crystal & symmetry & system & method & remark & result & measured \\
\hline
Ag₃CdAu₂Pd₆ & I4mm, #107 & - & PBEsol & - & average DOS within approximately ±0.4 eV of the Fermi level 0.597 states/eV per atom; polycrystalline shear modulus in the Voigt-Reuss-Hill approximation 44.66 GPa; Young's modulus (Voigt–Reuss–Hill average) 122.8 GPa; elastic stiffness constant C11 201.1 GPa; elastic stiffness constant C12 130.5 GPa; elastic stiffness constant C13 154.3 GPa & - \\
NbTa₄VC₆ & P3̄m1, #164 & - & PBEsol & - & average DOS within approximately ±0.4 eV of the Fermi level 0.365 states/eV per atom; polycrystalline shear modulus in the Voigt-Reuss-Hill approximation 222.2 GPa; Young's modulus (Voigt–Reuss–Hill average) 545.2 GPa; elastic stiffness constant C11 615.5 GPa; elastic stiffness constant C12 172.8 GPa; elastic stiffness constant C13 212.5 GPa & - \\
YLa₂Cl₃ & C2/m, #12 & - & HSE06+D3(BJ) & - & average DOS within approximately ±0.4 eV of the Fermi level 0.470 states/eV per atom; highest Γ-point phonon frequency of the simulation cell 274.9 cm^-1 & - \\
VHfO₄ & I4₁md, #109 & - & PBEsol & - & average DOS within approximately ±0.4 eV of the Fermi level 0.355 states/eV per atom; spin polarization near the Fermi level 93.48 %; largest single-site spin moment (m_max) 0.847 μ_B & - \\
Ge₃Sn₁₁ & R3m, #160 & - & rev-vdW-DF2 & - & average DOS within approximately ±0.4 eV of the Fermi level 0.138 states/eV per atom & - \\
ordered Hf₀.₅Zr₀.₅As₀.₅P₀.₅ & R3m, #160 & - & HSE06 & - & average DOS within approximately ±0.4 eV of the Fermi level 0.142 states/eV per atom & - \\
1T-NiTe₂ & P3̄m1, #164 & - & r²SCAN & - & average DOS within approximately ±0.4 eV of the Fermi level 0.515 states/eV per atom; highest Γ-point phonon frequency of the simulation cell 221.8 cm^-1 & - \\
Ni₂CuSi & I4/mcm, #140 & at the lattice parameters of PtNi₂Si & HSE06 & - & average DOS within approximately ±0.4 eV of the Fermi level 0.313 states/eV per atom & - \\
In₂CdY & C2/m, #12 & - & HSEsol+SOC & - & average DOS within approximately ±0.4 eV of the Fermi level 0.298 states/eV per atom & - \\
MnOs2Al3 & Cmmm & on the lattice of MnFe2Al3 & HISS & - & average DOS within approximately ±0.4 eV of the Fermi level 0.269 states/eV per atom; largest single-site spin moment (m_max) 3.886 μ_B & - \\
TiNb2AlC2 & P3m1 & - & HSEsol & - & average DOS within approximately ±0.4 eV of the Fermi level 0.281 states/eV per atom & - \\
ordered Lu₂Pt₂Al₀.₅Ga₀.₅ & C2/m, #12 & - & r²SCAN & - & average DOS within approximately ±0.4 eV of the Fermi level 0.559 states/eV per atom; highest Γ-point phonon frequency of the simulation cell 352.5 cm^-1; mixing energy relative to Lu₂Pt₂Al and Lu₂Pt₂Ga in the Immm structure -2.064 meV/atom & - \\
Al₆Rh₄TiTa & I4/mmm, #139 & - & r²SCAN & - & average DOS within approximately ±0.4 eV of the Fermi level 0.334 states/eV per atom; highest Γ-point phonon frequency of the simulation cell 400.4 cm^-1; mixing energy relative to TiRh₂Al₃ and TaRh₂Al₃ in the P4/mmm structure -9.867 meV/atom & - \\
P4Se3O4 & Amm2 & - & HSE06 & doubtful: it relaxed to a cell whose proportions differ from the given one's by over 8% & average DOS within approximately ±0.4 eV of the Fermi level 0.184 states/eV per atom & - \\
Sb5AsP6 & P31m & - & r2SCAN+D4 & - & average DOS within approximately ±0.4 eV of the Fermi level 0.139 states/eV per atom; mixing energy relative to AsP and SbP in the P3̄m1 structure 6.517 meV/atom & - \\
In₈Au₃Cu & Pm3̄m, #221 & - & LDA & - & average DOS within approximately ±0.4 eV of the Fermi level 0.324 states/eV per atom & - \\
ordered MgMnSi₀.₇₅Ge₀.₂₅ & I4mm, #107 & - & HSE06 & not the ground state & average DOS within approximately ±0.4 eV of the Fermi level 0.281 states/eV per atom; spin polarization near the Fermi level -17.43 %; largest single-site spin moment (m_max) 4.161 μ_B & - \\
PtRu & Pmma, #51 & - & PBEsol & - & average DOS within approximately ±0.4 eV of the Fermi level 1.457 states/eV per atom; highest Γ-point phonon frequency of the simulation cell 218.5 cm^-1 & - \\
Ge5C & P21 & +4.5% uniaxial strain along [010], other dimensions held & HSE06 & doubtful: it relaxed to a cell whose proportions differ from the given one's by over 8% & average DOS within approximately ±0.4 eV of the Fermi level 0.104 states/eV per atom; strain energy 9.688 meV/atom; axial stress under uniaxial loading (tensile positive) 3.901 GPa & - \\
BiSnIn & F4̄3m, #216 & - & HSE06 & doubtful & average DOS within approximately ±0.4 eV of the Fermi level 0.372 states/eV per atom & - \\
Pd₃Mn & R3̄m, #166 & - & PBEsol+SOC & - & average DOS within approximately ±0.4 eV of the Fermi level 1.007 states/eV per atom; largest single-site spin moment (m_max) 3.873 μ_B; largest single-atom μ_orb (magnitude) 0.007 μ_B & Pd3Mn (long-period Cu3Au-type superlattice, I4/mmm): ordered moment = 4.1 μB (powder, for Mn, neutron diffraction) \\
ZrIrSi & Pnma & - & LDA & doubtful: the average over energy may be far from the value at the Fermi level itself, and can even change the other way & average DOS within approximately ±0.4 eV of the Fermi level 0.528 states/eV per atom & - \\
CoGe₂ & Fm3̄m, #225 & - & PBEsol & doubtful & average DOS within approximately ±0.4 eV of the Fermi level 0.483 states/eV per atom & - \\
Zn₂CdSn₃O₆ & P3m1, #156 & - & PBEsol+D3 & - & average DOS within approximately ±0.4 eV of the Fermi level 0.177 states/eV per atom & - \\